DFT results

orthorhombic Ti-Ta compound TiTa in Cmmm, (100)-oriented surface, 6.9 Å thick film by HSE12 (remark: doubtful: it includes the strain energy of another functional's geometry) → surface energy σ 2.45 J m⁻²
rhombohedral RbLi₂SbBr₆ in R-3, (10-10)-oriented surface, 7.9 Å thick film by HISS+SOC → calculated band gap 2.74 eV
monoclinic palladium copper bromide PdCuBr₆ in C2/m, two-dimensional structure, 2 monolayers by rVV10 → DOS near E_F (about ±0.2 eV) 0.271 states/eV per atom, spin polarization P close to the Fermi level -2.85 %, largest local spin magnetic moment μ_spin 0.397 μ_B
trigonal Ta₂Sn₃S₂Se₈ in P3m1, V_Se× defect (site 6 of 8), supercell size: 45 atoms by rVV10 → DOS near E_F (about ±0.4 eV) 0.373 states/eV per atom